Calculations on the complex formed by magnesium at the zirconium position and germanium at the zirconium position in baddeleyite (O2Zr) (charge -1, spin 1/2, about C1 symmetry, nucleus: Zr with 7 O at 2.05 to 2.31 Å, 3.64 Å from the atom with the most spin) with HSE (remark: this charge is never the stable one; the isotropic part is numerically unsure by about 3 MHz; the isotropic part lacks core polarization) yield an a_iso(⁹¹Zr) of 2.55 MHz.
With RPBE//rev-vdW-DF2, we obtain for the reaction IrCp(CO)2* + H* → Ir(CO)2* + CpH* on Ir(211) precovered with 5.5 H per nm² (slab area 1.82 × 10⁻¹⁴ cm² per cell) (remark: an adsorbate's ring lies on the surface, and has nearly left its metal; the barrier may be too low, as DFT didn't follow the whole path; only an estimate, as no saddle converged) an activation energy E_a (reference: reactants adsorbed separately) of 1.10 eV.